Be2SnPbAs4 (I-4, no. 82), P = 4 GPa
functional: hybrid DFT (HSE06)
calculated lowest direct band-gap energy E_dir: 0.865 eV

ScV2B6 (P6/mmm, no. 191)
functional: DFT-PBEsol
C33: 449.0 GPa
C44: 252.6 GPa
VRH Poisson's ratio: 0.136
polycrystalline longitudinal elastic wave velocity v_l: 11.23 km s⁻¹
transverse elastic wave velocity in the polycrystal: 7.290 km s⁻¹
Debye temperature from elastic constants: 1177 K

ordered Ta0.5Nb0.5C (Pm, no. 6)
functional: optB88-vdW
remark: doubtful: it includes the strain energy of another functional's geometry
energy relative to the P2/m ordering: 1.675 meV atom⁻¹

TaAlGe (Cmcm), on the lattice of HfAlGe
functional: DFT-PBEsol
N(E) within ~0.2 eV of E_F: 0.322 states/eV per atom